DFT results

[r2SCAN+D3(BJ)] Ga6TeSe5 [Cm]: formation energy = -0.62 eV per atom
[PET-OMat-S (machine-learned potential)] NiZnS4 [P21/c]: formation energy = -0.29 eV per atom